Formula	Space group	Functional	Remark	Result
tetragonal Ba<sub>4</sub>Mg	#87	PET-OMat-S (machine-learned potential)	without LO-TO splitting	highest-frequency Γ mode without LO–TO splitting 146 cm⁻¹
rhombohedral SrCdAsI	#166	r2SCAN+D3(BJ)	-	lowest zone-center optical phonon frequency (negative if imaginary) 28.91 cm⁻¹
VNb4N5	P-6m2	LDA	-	DOS within ~0.2 eV of E<sub>F</sub> 0.152 states/eV per atom
MnWO4	No. 2	r2SCAN	not the ground state; doubtful: two programs disagree under PBEsol	a 4.787 angstrom